Simulation summary

According to r2SCAN meta-GGA, tetragonal Co4Ni3 in I4/mmm has an isotropic aggregate VS of 3.426 km s⁻¹ and a Debye temperature ΘD from the average sound velocity of 516.7 K.

At the PET-OMAD-S (machine-learned potential) level, triclinic AgGa3AsPSe2 in P1 shows an isotropic aggregate VS of 2.297 km s⁻¹ and a Debye temperature ΘD from the average sound velocity of 269.6 K.